{"compound": "α-quartz O2Si", "system": "arsenic incorporated on the silicon sublattice complexed with an interstitial fluorine atom (As_Si–F_i), charge -1, spin 1/2, about C1 symmetry, nucleus: O with 1 Si at 1.59 Å and 1 As at 1.85 Å, 1.85 Å from the atom with the most spin", "method": "DD-PBE0 on HSE06 geometries", "remark": "this charge is never the stable one; the sign means little, as η is near 1", "nuclear quadrupole coupling constant of ¹⁷O [MHz]": -5.65}